compound, system, method, remark, result
pristine W(110), "reaction Ru(EtCp)(dmpd) → Ru(dmpd)* + EtCp* (Ru(EtCp)(dmpd) = (2,4-dimethylpentadienyl)(ethylcyclopentadienyl)ruthenium), A = 1.13 nm², P = 10 Pa", transition-state theory on optB88-vdW//r2SCAN+rVV10, r2SCAN+rVV10 missed its lab check on sticking probabilities; a higher saddle may lie on the way; crowded by its periodic images; the saddle may be that of another motion, "log k_b (base 10, backward reaction, s⁻¹) at 250 °C -1.0; log10 of the reaction probability at 250 °C 0.0"
pristine Ru(0001), "reaction Ru(dmpd)2 → C14H21Ru* + H* (by C-H scission; Ru(dmpd)2 = bis(2,4-dimethylpentadienyl)ruthenium) at a full inhibitor layer of butanethiol (bound by BuSH → C4H9S* + ½ H2; 5.7 per nm²), less one molecule per cell,, A = 1.57 nm², P = 10 Pa", transition-state theory on r2SCAN+rVV10, "not checked against measurements; a product has no bond to the surface, and might desorb; an unconfirmed saddle; with estimated vibrations", "log k_b (base 10, backward reaction, s⁻¹) at 250 °C -7.0"
pristine Mo(110), "reaction [C4H9O3P]H* + MoO2Cl2 → [C4H9O3P]MoOCl2(OH)* at a full inhibitor layer of butylphosphonic acid (bound by BuPO3H2 → PC4H10O3* + ½ H2; 5.9 per nm²), A = 1.54 nm², P = 10 Pa", transition-state theory on optB88-vdW//r2SCAN+rVV10, not checked against measurements; a higher saddle may lie on the way; with estimated vibrations, "log k_b (base 10, backward reaction, s⁻¹) at 400 °C -7.8; log10 of the reaction probability at 400 °C -22.5"